First-principles data

When BiOBr in Pnma ((001) biaxial strain, ε = +0.75%) is calculated with PBEsol, the reciprocal of the direction-averaged inverse hole effective mass is 1.052 m_0, the E_strained − E_unstrained is 0.658 meV per atom and the mean in-plane stress (negative in compression) is 0.643 GPa.

When FeNiB (iron nickel boride) in Fmmm is calculated with PBEsol, the volume is 8.6 Å³/atom.

When TaNb2C3 (tantalum niobium carbide) in Immm ((001) biaxial strain, ε = -2%) is calculated with PW91, the DOS within ~0.2 eV of EF is 0.331 states/eV per atom, the E_strained − E_unstrained is 18.59 meV per atom and the mean in-plane stress (negative in compression) is -13.65 GPa.

When NaLiTa2O6 (sodium lithium tantalum oxide) in R32 is calculated with PBEsol, the volume is 11.3 Å³/atom.

We ran PET-OMAD-S+D3(BJ) (machine-learned potential) on γ-GaSe in R3m (-2% biaxial strain in the (0001) plane) and found that its E_strained − E_unstrained is 7.352 meV per atom and its mean in-plane stress (negative in compression) is -2.670 GPa.

When Ag2MnV3O8 in P31c is calculated with PBE+U, the calculated Eg sampled on the k-grid (possibly larger than the full-zone gap, set to 0 when less than 0.1 eV) is 1.47 eV.

We ran PBE on LaRh2Ge2 in I4/mmm and found that its enthalpy of formation is -0.86 eV atom⁻¹.

When CdZnSSe in P3m1 ((0001) in-plane biaxial strain of +1.5%, no out-of-plane cell relaxation) is calculated with r2SCAN, the CBM effective mass is 0.14 m_0.

When CeOTe in P3m1 is calculated with PET-OMat-S (machine-learned potential), the volume is 25.4 Å³/atom.

We ran PBEsol on Si2CSn in Pmm2 (at 10 GPa) and found that its maximum first-shell bond length around tin is 2.175 Å and its volumetric change is -7.811 %.

We ran LDA on Sn3GeO4 in Cm and found that its volume is 15.8 Å³/atom.

When In2GaSb3 in I-4m2 is calculated with MACE-MPA-0 (machine-learned potential), the G_VRH is 19.83 GPa, the modulus of elasticity (Hill average) is 51.66 GPa, the elastic tensor component C11 is 76.17 GPa, the elastic tensor component C12 is 17.97 GPa, the elastic tensor component C13 is 36.15 GPa and the elastic tensor component C33 is 60.37 GPa.